Computed values

r2SCAN+rVV10 gives MeOH adsorbed on Si(100)-(2×1), with one F on each dimer atom (coverage 0.85 per nm², intact) a net Bader charge on the adsorbate of 0.04 e and a vacuum level shift on adsorption of -0.72 eV.
DD-PBE0 on HSE06 geometries predicts that the Ti_i defect in monoclinic HfO2 (charge +3, spin 1/2, about C1 symmetry, nucleus: Hf with 7 O at 2.00 to 2.29 Å, 3.17 Å from the atom with the most spin) (remark: hardly checked against measurements for such a metal; the isotropic part lacks core polarization) has an isotropic ¹⁷⁷Hf hyperfine coupling a of 10.9 MHz and an axial ¹⁷⁷Hf hyperfine coupling b (A∥ = a + 2b) of 0.39 MHz.
RPBE//rev-vdW-DF2 predicts that COH(a) → CO(a) + H(a) on the Ir(211) facet (remark: not checked against measurements) has a reaction energy (each species adsorbed separately) of -1.26 eV.
r2SCAN with semicore states predicts that an O atom (bonded to 2 In and 1 Ga at 1.95 to 2.27 Å) in amorphous In-Ga-Zn-O (In:Ga:Zn = 2:2:1) (defect-free, quenched sample 7) (remark: such values missed their lab check; a learned potential made the glass) has a quadrupole coupling C_Q of ¹⁷O of 3.38 MHz.
ωB97X-D3(BJ) gives gaseous Hf(NMe2)(OMe)⁺ (doublet, cation of: (dimethylamido)(methoxo)hafnium) a Hirshfeld charge on the Hf atom of 0.95 e, a Hirshfeld charge on the dimethylamido ligand of 0.09 e, a Hirshfeld charge on the methoxo ligand of -0.04 e, a Hirshfeld spin population on the Hf atom of 0.97, a Hirshfeld spin population on the dimethylamido ligand of 0.02 and a Hirshfeld spin population on the methoxo ligand of 0.01.
scalar-relativistic r2SCAN predicts that an isolated pair of neutral N and Ga atoms (lowest electronic state found, spin-unrestricted) has a net number of unpaired spins (1.5 Å apart) of 2 and a net number of unpaired spins (1.6 Å apart) of 2.
RPBE//r2SCAN+rVV10 predicts that the etch reaction LiF(s) + Hacac(g) → Li(acac)(g) + HF(g) of LiF bulk phase [Fm-3m] (remark: only r2SCAN+rVV10 has a lab check's verdict) has an overall reaction energy per atom removed of 1.68 eV.
HSE06 hybrid DFT predicts that interstitial H near the interface of amorphous HfO2 on amorphous InGaZnO4 (1.0 Å into the amorphous InGaZnO4 from interface 1, bonded to 1 O at charge +1, bonded to 1 In + 1 Zn at charge -1) (remark: one site in one model; one charge is only metastable; the glass itself may hold the carrier; this method missed its lab check) has a transition level above valence band of amorphous InGaZnO4 (+1/-1) of 3.41 eV, a transition level below conduction band of amorphous InGaZnO4 (+1/-1) of -0.79 eV, a transition level above valence band of amorphous HfO2 (+1/-1) of 3.15 eV and a transition level below conduction band of amorphous HfO2 (+1/-1) of 2.40 eV.
harmonic transition-state theory on r2SCAN+rVV10//rev-vdW-DF2 gives the surface step CoCl2* + SiH3* → CoCl* + SiH3Cl* on the silicon-terminated (111) face of CoSi2 (remark: the same calculation in rev-vdW-DF2 missed its lab check on barriers; only an estimate, as no saddle converged; further bonds break past the saddle) a log10 of the forward rate constant in s⁻¹ (200 °C, per site at unit coverages) of 3.7, a log10 of the forward rate constant in s⁻¹ (300 °C, per site at unit coverages) of 5.7, a log10 of the forward rate constant in s⁻¹ (400 °C, per site at unit coverages) of 7.0 and a log10 of the backward rate constant in s⁻¹ (300 °C, per site at unit coverages) of 13.1.
PBEsol on rescaled r2SCAN geometries predicts that a freestanding 0.84 nm (001) film of nickel silicide NiSi [Pnma] (12 atomic layers, both faces Si-terminated and cut 0.59 Å above the next Ni layer, with 5.9 Cl atoms/nm² adsorbed in an ordered layer on the top face, 300 K, current along [100]) (remark: not checked against measurements) has a ballistic conductance per width (Fermi level shifted by -0.2 eV) of 4.43 G₀/nm, a ballistic conductance per width (Fermi level shifted by -0.1 eV) of 4.85 G₀/nm, a ballistic conductance per width (Fermi level shifted by +0.1 eV) of 3.93 G₀/nm and a ballistic conductance per width (Fermi level shifted by +0.2 eV) of 4.30 G₀/nm.
LC-ωPBE-D3(BJ)/SMD//B3LYP-D4 predicts that H3PO4-assisted hydrolysis of the Si–N bond in the silicon oxynitride cluster model Si(NHSiH3)(OSiH3)(OH)-NHSiH3 in aqueous solution (3 further explicit waters, etchant at 1 mol/L, associative path) (remark: this method missed its lab check; ωB97M-V's Si-N barriers are far below those from measured etch rates) has a Gibbs energy barrier at 25 °C (largest rise from the reactants or any minimum reached first) of 52.2 kJ/mol and a log10 of the Eyring rate per bond in s⁻¹ (25 °C, 1 mol/L of etchant) of 3.6.
HSE06 hybrid DFT predicts that the Al_Zn defect in indium gallium zinc oxide InGaZnO4 [P2/m] (with its cations ordered, in its lowest form at each charge) (remark: not checked against measurements) has a lowest principal value of the elastic dipole (positive if it expands the crystal) (charge +1, Fermi level at the valence band top) of -6.8 eV, a middle principal value of the elastic dipole (positive if it expands the crystal) (charge +1, Fermi level at the valence band top) of -6.2 eV and a highest principal value of the elastic dipole (positive if it expands the crystal) (charge +1, Fermi level at the valence band top) of 0.1 eV.